Formula & Space group & Case & Method & Remark & Result \\
\hline
amorphous phase of InGaZnO4 (3 K/ps quench) & - & Ga atom (with a share of the trapped electrons; neighbours O at 1.84, 1.89 and 1.99 Å; nearest metal In at 2.81 Å; 1.64 Å from the defect) at an O vacancy (charge 0; the missing O was bonded to 2 In and 1 Ga; nearest metals Ga at 1.6 Å, In at 1.8 Å, In at 2.4 Å, Ga at 3.3 Å and Zn at 3.4 Å) & HSE06 ΔSCF on r2SCAN geometries & not checked against measurements; a learned potential made the glass & Ga 2p core-level binding energy shift relative to the Ga average in the defect-free film -0.49 eV \\
amorphous SiO2 surface bearing 4.1 OH groups per nm² & - & MoCl5 adsorbed on a full inhibitor layer of trimethoxy(phenyl)silane (bound by SiPh(OMe)3 + H* → SiC8H11O2* + CH4O; 2.1 per nm²), less one molecule per cell,, 1.45 nm² supercell, gas pressure 10 Pa & transition-state theory on optB88-vdW//r2SCAN+rVV10 & not checked against measurements; one patch of a glass that a learned potential made; the reference layer relaxed to a lower form; the slab has a lower form; with estimated vibrations & log10 of the equilibrium fractional coverage by the intact molecule at 400 °C, ignoring reactions -3.6 \\
initially bare Si(100), with buckled dimers (p(2×2)), after adsorbing 6.8 HCl per nm² & - & removal of one surface atom as SiCl2(g), 1.18 nm² cell & r2SCAN+rVV10 & not checked against measurements; a rebuilt layer, which a real surface needn't reach; an upper bound & E_removal (easiest site found, any ligands from the surface) 1.94 eV \\
amorphous HfO2 surface bearing 6.7 OH groups per nm² & - & methoxo(methyl)bis(methylcyclopentadienyl)hafnium adsorbed on a full inhibitor layer of butanethiol (bound by BuSH + OH* → C4H9S* + H2O; 3.3 per nm²), 1.19 nm² supercell & r2SCAN+rVV10 & not checked against measurements; one patch of a glass that a learned potential made & molecular adsorption energy (negative if bound) -1.05 eV \\
wurtzite GaN & P63mc & interstitial Ga, charge +3, atom: N with 5 Ga at 1.95 to 2.14 Å, 1.9 Å from the defect & PBEsol ΔSCF on r2SCAN geometries & such values missed their lab check & N 1s core-level shift relative to the perfect crystal 1.69 eV \\
RuCp(CO) adsorbed on Ru(0001) & - & - & rev-vdW-DF2 & this method missed its lab check & E_form using solid Ru and CH4, H2O and H2 gases as references 5.71 eV \\
HfSiO4 & I4_1/amd & boron dopant on a silicon site complexed with an interstitial hydrogen atom (B_Si–H_i), ground-state configuration in each charge state & r²SCAN & the pair may not be bound; not checked against measurements & lowest principal value of the force dipole tensor at defect charge q = -2, Fermi level at the top of the valence band (positive when it dilates the crystal) 0.5 eV; intermediate principal double-force moment of the defect (elastic dipole, positive = expansive), charge -2, Fermi level at the top of the valence band 3.3 eV; largest eigenvalue of the defect force-dipole tensor at charge -2, with the Fermi level at the valence band edge (positive when the defect expands the lattice) 12.2 eV \\
α-Al2O3 & - & interstitial hydrogen atom complexed with interstitial oxygen (H_i–O_i), defect charge +1, C1 point symmetry & HSE06 at r2SCAN's lattice & - & d_min(H–O) at the defect (80-atom host supercell, 1 k-point) 1.043 Å; H···O separation between the defect's hydrogen atom and the nearest acceptor it points towards in the 80-site cell with a single k-point 1.351 Å; length of the O-H bond (the defect's 2nd shortest) calculated with one k-point in a cell of 80 lattice sites 1.351 Å \\